First-principles data

1. monoclinic HfO₂, interstitial Ir (Irᵢ), total magnetic moment 1 μB for q = 0 and 0 μB for q = -1, metastable configuration at q = -1: HISS + one-dimensional multiphonon theory with HSE06 coupling (remark: one charge is never the lowest (negative U); from an extrapolated curve; near or past the s-wave limit, so it only shows fast capture; such values missed their lab check badly, and real capture can be far faster) electron capture cross section by direct multiphonon emission at 300 K for the defect in charge state 0 6.4e-14 cm²